First-principles data

1. bare Cu(100) surface, C atom (bonded to H, O and 2 C) of intact adsorbed iPrOH, coverage = 0.99/nm2: r2SCAN ΔSCF on r2SCAN+rVV10 geometries (remark: not checked against measurements) core-level C 1s binding-energy shift (relative to C bonded to H, O and 2 C in gaseous iPrOH, after adding the adsorbate-free surface's work function) -0.79 eV, initial-state part of the C 1s shift (relative to C bonded to H, O and 2 C in gaseous iPrOH, after adding the adsorbate-free surface's work function) 1.57 eV, final-state (screening) part of the C 1s shift (relative to C bonded to H, O and 2 C in gaseous iPrOH, after adding the adsorbate-free surface's work function) -2.36 eV
2. α-quartz silica (P3₂21), Al(Si)–N(O) center, most favourable atomic arrangement for each defect charge: DD-r2SCAN (remark: depends on the cell's size; its two charges lie on unlike sites or axes; not checked against measurements) ∂(ε(+1/0) − E_VBM)/∂P 129 meV/GPa, pressure derivative of the (+1/0) level depth below the conduction-band minimum 0 meV/GPa
3. amorphous Ga-Zn oxide (Ga:Zn = 1:1), Zn atom (with a share of the trapped electrons; neighbours O at 1.93 and 2.16 Å; nearest metal Zn at 2.41 Å; 1.53 Å from the defect) at an O vacancy with one H 2.2 Å away (charge -1; as H on metal; the missing O was bonded to 1 Ga and 3 Zn; the metals nearest to the vacant site are Zn at 1.5 Å, Zn at 1.9 Å, Zn at 2.1 Å, Ga at 2.3 Å and Ga at 3.4 Å): r2SCAN (remark: a learned potential made the glass; the structure isn't a minimum in HSE06; metals trap two of the electrons) increase in s-electron count within the atomic sphere relative to the same atom without the defect 0.18
4. hydroxylated (1̄11) surface of monoclinic ZrO₂ with 4.5 bridging OH groups per nm², C atom (bonded to H, 2 C and Mg; one of 5 alike) of intact adsorbed MgCp2, coverage = 0.75/nm2: r2SCAN+rVV10 (remark: partly dissociated, with a bond stretched by over 18%; a bond of the surface opens) bond length d(C-H) 1.08 Å, shortest C-C bond distance 1.41 Å, longest C–C bond length 1.43 Å, bond length d(C-Mg) 2.32 Å, height above the topmost non-hydrogen atom of the adsorbate-free surface 2.4 Å
5. single adatom of B on a one-layer-thick WSe₂ sheet: rev-vdW-DF2 (remark: not checked against measurements; the adatom is metastable, as it's lower once it enters or rearranges the surface) adatom adsorption energy, E_ads = E(slab+atom) − E(slab) − E(atom) -2.127 eV
6. 2H-WSe2 (P63/mmc) with Os on 4.17% of the W sites (6.7×10²⁰ cm⁻³), bulk layered crystal, periodic array of neutral dopants, at the undoped r2SCAN+rVV10 lattice, site symmetry mm2, no spin-orbit coupling: LAK on r2SCAN+rVV10 geometries (remark: not checked against measurements) VBM shift upon doping, with host-core alignment -0.094 eV, band-unfolding weight of the VBM state 85 %, VBM weight on Os 4.7 %, EC(doped) − EC(undoped) with the host cores aligned -0.061 eV, unfolded spectral weight of the conduction band minimum 84 %, Os character of the CBM 7.6 %
7. near-interface C adatom dangling bond over second-layer C, 3 × Si back bonds, SiO₂ on polar 4H-SiC, 0.5 Å into the amorphous SiO2 from interface 1, the Si face, (0001), of 4H-SiC against SiO2, total charge 0, reaction: among the atoms of C• + H2O, a step that breaks Si-C and O-H and forms C-H: HSE06 (remark: one path at one site in one model; a more direct path may be much lower; not checked against measurements) apparent activation energy relative to the separated neutral dangling bond and gas-phase H₂O 0.16 eV
8. an adatom of F on free-standing monolayer WS2 (2H) under 4% biaxial tension: dielectric-dependent range-separated hybrid r2SCAN (remark: such values missed their lab check) E(+/0) - E_VBM 0.72 eV, E_CBM - E(+/0) 1.18 eV, absolute (+1/0) transition level (vacuum level = 0) -5.44 eV, E(0/−) - E_VBM 1.27 eV, E_CBM - E(0/−) 0.64 eV, absolute (0/-1) transition level (vacuum level = 0) -4.90 eV
9. ferroelectric orthorhombic hafnium oxide, N(O)–Sr(Hf) center, charge +1, at a 3-fold site of O, C1 symmetry, local vibrational mode: the only one: RPBE at r2SCAN's lattice (remark: its lab check passed, but had no case like this; the structure may be metastable in r2SCAN) harmonic vibrational frequency 913 cm^-1
10. clean Si(001)-2×1, band of the O-H stretch of OH bonded to Ge (one mode per cell) at the reacting site after the step H2O(g) → OH* + H* (at neighbouring atoms of two dimers in one row (bare Ge and bare Ge)), 2.4 nm² cell: PBEsol (remark: the product may have lower forms) ⟨d⟩ of the stretching bonds 0.974 Å
11. bond cleavage in HCHO* yielding HCO* and H* on the (0001) facet of Ru after preadsorption of 1.9 C5H4Et per nm², A = 1.59 nm²: harmonic transition-state theory on optB88-vdW//rev-vdW-DF2 (remark: the same calculation in rev-vdW-DF2 missed its lab check on clean surfaces' barriers; any barrier to entering the layer is left out) log₁₀ of the reaction probability per gas-surface collision at 300 °C, without blocking by the layer 0.0
12. magnesium in place of an tungsten atom in amorphous W₆₄B₂₀N₁₆, averaged over sites: r2SCAN (remark: not checked against measurements; a learned potential made the glass; only 2 sites gave a value; sites were chosen for an easy hop of the host's atom) solute–vacancy binding energy for an adjacent W vacancy (positive = attraction) 0.56 eV
13. clean GaN(101̄0), C atom (bonded to H and 2 O, and to N of the surface) of intact adsorbed HCOOH, coverage = 1.01/nm2: PBEsol ΔSCF on r2SCAN+rVV10 geometries (remark: not checked against measurements; at best metastable, as a reacted form is lower) C 1s core-level shift relative to C bonded to H and 2 O in gas-phase HCOOH -3.00 eV
14. clean platinum (111) surface, ordered monolayer of the alkyne C14H26 (R-C≡CH → RCC* + ½ H2, R = dodecyl): BEEF-vdW on rev-vdW-DF2 geometries (remark: not checked against measurements; a small difference, which magnifies errors) ΔE per added molecule (3.75 → 4.28 molecules/nm², ΔE < 0 favorable) -0.4 eV, ΔE per added molecule (4.28 → 5.00 molecules/nm², ΔE < 0 favorable) 0.0 eV
15. MgZnO2 (Pmc21), Ag on Mg's site, an ordered alloy: DD-RSH-CAM (remark: a charge may not be stable; less sure for a partly filled d or f shell; the host's gap may be too wide; this method missed its lab check) E(2+/+) - E_VBM 1.08 eV, E_CBM - E(2+/+) 4.66 eV, E(+/0) - E_VBM 1.95 eV, E_CBM - E(+/0) 3.79 eV, E(0/−) - E_VBM 2.85 eV, E_CBM - E(0/−) 2.88 eV
16. a Si dangling bond (backed by two O and one Si) with added S near the interface of SiO2 on Si0.75Ge0.25(110) strained to Si, 1.4 Å into the amorphous SiO2 from interface 1: HISS (remark: one site in one model; a lower structure may be missing; the passivant also bonds to other atoms; the same calculation in HSE06 missed its lab check) (+1/-1) charge transition level above the VBM of Si₀.₇₅Ge₀.₂₅ 0.05 eV
17. W (tungsten) (Im3̄m), random distribution of Ga on the W sublattice, c = 12.0/100 per lattice site: PBEsol volumetric mass density 18.3 g/cm3, volumetric strain with respect to the ideal crystal with an equal number of sites (error bar of at least 0.5 percentage points) -0.7 %
18. amorphous InZnO_x (In/Zn = 1/2), H atom (neighbours Zn at 1.73 Å (which has 3 O), In at 1.82 Å (3 O); nearest O at 2.58 and 2.64 Å) at an O vacancy with two H 4.3 Å away (charge 0; as two H on metals; the missing O was bonded to 4 In; the metals nearest to the vacant site are In at 2.2 Å, In at 2.7 Å, In at 2.7 Å, In at 2.9 Å and Zn at 3.0 Å): r2SCAN (remark: such values missed their lab check, which had only other elements; a learned potential made the glass; includes a lasting rearrangement of the glass) quadrupolar coupling C_Q(²H) 0.052 MHz, EFG tensor asymmetry 0.62
19. the aqueous cleavage of the Si-O bond of SiF3-OSiH3 (a cluster model of SiO2) by HF, 6 further explicit waters, etchant at 1 mol/L, associative path: r2SCAN-D4/SMD//B3LYP-D4 (remark: this method missed its lab check) Gibbs free energy of the reactant complex relative to the separated reactants at 25 °C 26.3 kJ mol⁻¹, Gibbs energy change from the separated reactants to the first intermediate (adduct) at 25 °C -15.4 kJ mol⁻¹, ΔG of TS2 vs. separated reactants (Si–O formation, 25 °C) 9.8 kJ mol⁻¹, Gibbs free energy of the second intermediate (adduct) relative to the separated reactants at 25 °C -6.9 kJ mol⁻¹, G(INT3, adduct) − G(separated reactants) at 25 °C -11.8 kJ mol⁻¹, relative Gibbs free energy of transition state 4 at 25 °C (Si–O bond cleavage and H transfer, separated reactants = 0) 9.1 kJ mol⁻¹
20. amorphous InGaZnO₄ slab bearing 6.9 OH per square nanometer of surface, band of the bend of OH bonded to Ga and In (the higher in wavenumber of 2 such; one mode per cell) at the reacting site before the step O-H* + Si2Cl6 → O-Si(SiCl3)Cl2* + HCl (SiCl3 = trichlorosilyl), simulation cell of 1.2 nm²: PBEsol (remark: not checked against measurements; one small patch, and a learned potential made the glass; rough, from few k-points) IR intensity per cell summed over both in-plane directions 130 km/mol
21. Al(111)-supported Nb5 cluster, adsorbed without reacting with the surface: r2SCAN+rVV10 (remark: this method missed its lab check; rests on an intact structure that is metastable against reacting with the surface) E(heaped or upright) − E(flat-lying) 0.33 eV
22. amorphous In-Ga-Zn oxide (In:Ga:Zn = 1:2:1), Ga atom (neighbours O at 1.84, 1.85, 1.87 and 1.90 Å; nearest metal Ga at 2.80 Å; 1.93 Å from the defect) at an O vacancy (charge +2; the missing O was bonded to 2 Ga and 1 Zn; nearest metals Ga at 1.9 Å, Zn at 2.3 Å, Ga at 2.6 Å, Zn at 3.2 Å and Zn at 3.2 Å): r2SCAN (remark: not checked against measurements; a learned potential made the glass; without the cell's charged background, about 0.2 eV higher per unit of positive charge; with the core hole its sign may differ) initial-state gallium 1s core-electron binding energy minus its mean value in the film without defects 0.85 eV, Ga 1s BE shift (initial state only, same atom, defective minus pristine) 0.91 eV
23. the aqueous cleavage of the Ti-N bond of Ti(OH)3-NHTi(OH)3 (a cluster model of the oxidised surface of a nitride of Ti) by HBr, 3 further explicit waters, etchant at 1 mol/L, its parts already together, a path on which the metal first binds the new group: ωB97M-V/SMD//B3LYP-D4 (remark: this method missed its lab check; no saddle was found, so a constrained structure stands in for it; includes the metal's uptake of water; the metal may hold too few waters; forms with a further bridge, which can be much lower, were left out) relative free energy of TS2 at 25 °C (Ti-N cleavage, separated reactants taken as zero) -31.1 kJ mol⁻¹
24. AlN with dual cation substitution by Ca (8.33%) and Hf (8.33%) in the layered-hexagonal (h-BN-type) phase, layers held planar, in-plane cell vectors of the wurtzite phase's (0001) plane scaled by -1% biaxial strain, one special quasi-random Al₄₀Ca₄Hf₄N₄₈ cell: r2SCAN+rVV10 (remark: not checked against measurements) cell length a 3.171 Å, unit-cell parameter c 4.607 Å